Calculated properties

gaseous HfCl3(NiPr2), name: trichloro(diisopropylamido)hafnium; binary-encounter-Bethe (BEB) theory on G0W0 levels//ωB97X-D3(BJ) (remark: not checked against measurements); total electron impact ionisation cross-section at 10 eV: 0.125 Å²; total electron impact ionisation cross-section at 12 eV: 0.572 Å²; total electron impact ionisation cross-section at 15 eV: 4.31 Å²; total electron impact ionisation cross-section at 20 eV: 12.3 Å²; total electron impact ionisation cross-section at 30 eV: 23.3 Å²; total electron impact ionisation cross-section at 50 eV: 32.0 Å²
rock-salt MgO, gallium-for-magnesium substitution adjacent to a sodium-for-magnesium substitution, charge 0, atom: Na with 6 O at 2.20 to 2.22 Å, part of the defect; DFT-r2SCAN; net Bader charge on Na in the ground state: 0.82 e